{"compound": "GaHg2V", "space_group": "P4/mmm, no. 123", "method": "PBEsol+DMFT", "largest local d moment surviving at long times in the paramagnet [μ_B]": 2.595, "largest instantaneous d-electron local moment [μ_B]": 3.084}